At the DFT (r2SCAN) level, KYBeSe3 [Cmcm] (carriers: holes, per-atom: 0.1) shows a logarithmic mean energy of the phonons that couple with 0.1 holes per atom in r2SCAN of 10.9 meV.